{"formula": "the aqueous cleavage of the Si-Ge bond of SiH2(GeH3)-GeH3 (a cluster model of SiGe) by HF2⁻", "case": "3 further explicit waters, etchant at 1 mol/L, associative path", "xc": "r2SCAN-D4/SMD//B3LYP-D4", "remark": "this method missed its lab check", "G_rel of the 4th TS (2 hydrogen transfers, 25 °C, zero at separated reactants) [kJ mol⁻¹]": 71.0, "Gibbs free energy of the product complex relative to the separated reactants at 25 °C [kJ mol⁻¹]": -38.3}
{"formula": "acid hydrolysis of the Si–N bond in the silicon nitride cluster model Si(NH2)2F-NHSiH3 by H3O⁺ in aqueous solution", "case": "6 extra explicit H2O, [etchant] = 1 M, associative pathway", "xc": "PBE0-D3(BJ)/SMD//B3LYP-D4", "remark": "this method missed its lab check", "ΔG(TS4) vs. separated reactants (Si-O formation, 25 °C) [kJ mol⁻¹]": -32.0, "ΔG(INT4) vs. separated reactants (adduct, 25 °C) [kJ mol⁻¹]": -56.6, "free energy of intermediate 5 (adduct) at 25 °C with respect to the separated reactants [kJ mol⁻¹]": -38.7, "Gibbs energy of the sixth transition state relative to the separated reactants (2 H transfers, 25 °C) [kJ/mol]": -34.8, "Gibbs free energy change ΔG from the free reactants to the 6th intermediate (adduct) at 25 °C [kJ mol⁻¹]": -86.8, "Gibbs energy of the seventh transition state relative to the separated reactants (Si-N breaks, 25 °C) [kJ/mol]": -65.2}
{"formula": "HF attack on a SiF3-OSi(OSiH3)3 cluster representing SiO2 with Si–O bond rupture in aqueous medium", "case": "3 extra explicit H2O, [etchant] = 1 M, associative pathway", "xc": "ωB97M-V/C-PCM//B3LYP-D4", "remark": "this method missed its lab check", "free energy of the fourth transition state (Si–O bond breaking with hydrogen transfer) with respect to the isolated reactants at 25 °C [kJ mol⁻¹]": 33.7, "Gibbs free energy of the product complex relative to the separated reactants at 25 °C [kJ mol⁻¹]": 18.6}
{"formula": "aqueous cleavage of the Si-O bond of Si(OPO(OH)2)(OSiH3)2-OSiH3 (a cluster model of SiO2) by water", "case": "associative pathway in pure water, 3 extra explicit H2O", "xc": "LC-ωPBE-D3(BJ)/SMD//B3LYP-D4", "remark": "this method missed its lab check", "relative Gibbs energy of TS4 (Si-O bond breaking, 25 °C, separated reactants set to zero) [kJ mol⁻¹]": 43.0, "Gibbs free energy of the product complex relative to the separated reactants at 25 °C [kJ mol⁻¹]": -5.2}
{"formula": "aqueous Si–N bond cleavage in SiF3-NHSiH3 (Si3N4 cluster model) by H2O with the assistance of H2SO4", "case": "explicit solvation by 3 extra waters, 1 molar etchant in preassociated form, associative channel", "xc": "LC-ωPBE-D3(BJ)/SMD//B3LYP-D4", "remark": "this method missed its lab check; in ωB97M-V/SMD it lies below a neighboring minimum, so is no barrier from that side", "G_rel of the 4th TS (2 hydrogen transfers, 25 °C, zero at separated reactants) [kJ mol⁻¹]": -22.1}
{"formula": "GeF3-H oxidation at the Ge-H bond (oxidant: HO2⁻, solvent: water)", "case": "stepwise oxidation mechanism, 3 additional explicit waters, etchant concentration 1 mol/L", "xc": "DLPNO-CCSD(T)/CBS//B3LYP-D4 plus ωB97M-V/SMD solvation", "remark": "this method missed its lab check", "G_rel of the 4th TS (2 hydrogen transfers, 25 °C, zero at separated reactants) [kJ mol⁻¹]": 13.4, "ΔG(INT4) vs. separated reactants (adduct, 25 °C) [kJ mol⁻¹]": 10.7, "Gibbs energy of the fifth transition state relative to the separated reactants (H-O forms, Ge-H breaks and O-O breaks, 25 °C) [kJ/mol]": 51.1, "Gibbs free energy of the product complex relative to the separated reactants at 25 °C [kJ mol⁻¹]": -461.5}
{"formula": "the aqueous cleavage of the Si-N bond of Si(NH2)3-NHSi(CH3)3 (a cluster model of SiCN) by HF", "case": "3 further explicit waters, etchant at 1 mol/L, associative path", "xc": "r2SCAN-D4/SMD//B3LYP-D4", "remark": "this method missed its lab check", "relative Gibbs energy of TS4 (Si-N bond breaking, 25 °C, separated reactants set to zero) [kJ mol⁻¹]": -18.4, "Gibbs free energy of the product complex relative to the separated reactants at 25 °C [kJ mol⁻¹]": -83.1}
{"formula": "aqueous reaction SiF3-N(SiH3)2 + F⁻ (Si–N cleavage, SiN_x cluster model)", "case": "3 extra explicit H2O, [etchant] = 1 M, associative pathway", "xc": "PBE0-D3(BJ)/SMD//B3LYP-D4", "remark": "this method missed its lab check", "relative Gibbs energy of TS4 (Si-N bond breaking, 25 °C, separated reactants set to zero) [kJ mol⁻¹]": -19.5, "Gibbs free energy of the product complex relative to the separated reactants at 25 °C [kJ mol⁻¹]": -49.5}
{"formula": "H3O⁺-assisted Ga–P bond oxidation by H2O2 in aqueous solution for the Ga(OH)2(H2O)-PH2 cluster model of GaP", "case": "stepwise oxidation by 1 molar preassociated etchant with 3 added explicit waters", "xc": "ωB97M-V/C-PCM//B3LYP-D4", "remark": "this method missed its lab check; includes the metal's uptake of water; the metal may hold too few waters", "G_rel of the 4th TS (2 hydrogen transfers, 25 °C, zero at separated reactants) [kJ mol⁻¹]": -342.4, "Gibbs energy of the fourth intermediate relative to the separated reactants (with the bond whole and a new group other than water on the metal after the oxidant has split, 25 °C) [kJ/mol]": -363.5, "Gibbs free energy at 25 °C of the fifth transition structure (breaking Ga–P bond) referenced to the infinitely separated reactants [kJ mol⁻¹]": -366.2, "Gibbs free energy of the product complex relative to the separated reactants at 25 °C [kJ mol⁻¹]": -390.8}
{"formula": "the aqueous cleavage of the Si-N bond of Si(CH3)(NH2)2-NHSiH3 (a cluster model of SiCN) by water", "case": "3 further explicit waters, in pure water, associative path", "xc": "LC-ωPBE-D3(BJ)/SMD//B3LYP-D4", "remark": "this method missed its lab check", "relative Gibbs energy of TS4 (Si-N bond breaking, 25 °C, separated reactants set to zero) [kJ mol⁻¹]": 17.6, "Gibbs free energy of the product complex relative to the separated reactants at 25 °C [kJ mol⁻¹]": -40.2}
{"formula": "breaking of the Si–N bond by two molecules of aqueous HF in a Si(NH2)2F-NHSiH3 cluster representing silicon nitride", "case": "explicit solvation by 3 extra waters, 1 molar etchant in preassociated form, associative channel", "xc": "LC-ωPBE-D3(BJ)/SMD//B3LYP-D4", "remark": "this method missed its lab check", "G_rel of the 4th TS (2 hydrogen transfers, 25 °C, zero at separated reactants) [kJ mol⁻¹]": -70.2, "ΔG(INT4) vs. separated reactants (adduct, 25 °C) [kJ mol⁻¹]": -82.3, "Gibbs free energy at 25 °C of the fifth transition structure (breaking Si–N bond) referenced to the infinitely separated reactants [kJ mol⁻¹]": -55.8, "Gibbs free energy of the product complex relative to the separated reactants at 25 °C [kJ mol⁻¹]": -141.7}
{"formula": "H3PO4 attack on a GeF3-OGe(OH)3 cluster representing GeO2 with Ge–O bond rupture in aqueous medium", "case": "3 extra explicit H2O, [etchant] = 1 M, associative pathway", "xc": "PBE0-D3(BJ)/SMD//B3LYP-D4", "remark": "this method missed its lab check", "relative Gibbs energy of TS4 (Ge-O bond breaking, 25 °C, separated reactants set to zero) [kJ mol⁻¹]": -5.3, "Gibbs free energy of the product complex relative to the separated reactants at 25 °C [kJ mol⁻¹]": -45.9}